Simulation summary

Within HSE06, a substitutional F impurity at the O site paired with a substitutional Al impurity at the Ge site in alpha-quartz GeO2 in P3_121 (charge +1, spin 1/2, about C1 symmetry, nucleus: Ge with 4 O at 1.73 to 1.74 Å, 3.54 Å from the atom with the most spin) (remark: HSE06, which gave the structure, may spread the hole too far; the isotropic part lacks core polarization) is found to have an isotropic ⁷³Ge hyperfine constant of 1.34 MHz and a ⁷³Ge axial hyperfine parameter b (defined by A∥ = a + 2b) of -0.06 MHz.

Within HSE06, a S substitutional paired with a B substitutional in diamond-cubic Ge (at the measured lattice, charge 0, spin 1/2, about Cs symmetry, nucleus: Ge with 4 Ge at 2.45 Å, 6.12 Å from the atom with the most spin, mean of 2 alike) (remark: the isotropic part lacks core polarization) is found to have an isotropic ⁷³Ge hyperfine constant of -11.6 MHz and a ⁷³Ge axial hyperfine parameter b (defined by A∥ = a + 2b) of -1.06 MHz.